DFT results

In3AlAs4 (space group P-43m), Ge on As's site, an ordered alloy
functional: DD-RSH-CAM
remark: not converged with the cell's size; spin-orbit coupling matters here, and is left out; this method missed its lab check
transition level above valence band (0/-1): 0.20 eV
transition level below conduction band (0/-1): 0.95 eV

Os2Al3 (space group I4/mmm), r2SCAN structure
functional: LAK + Boltzmann transport with a constant mean free path
remark: the same calculation in r2SCAN missed its lab check; so anisotropic that a polycrystal's value can lie far from the mean
ordinary weak-field Hall coefficient at 295 K (negative if electron-like) (field along a): 2.10 ×10⁻¹⁰ m³/C
ordinary weak-field Hall coefficient at 295 K (negative if electron-like) (field along c): 5.04 ×10⁻¹⁰ m³/C
ordinary weak-field Hall coefficient at 295 K (negative if electron-like) (averaged over directions): 3.08 ×10⁻¹⁰ m³/C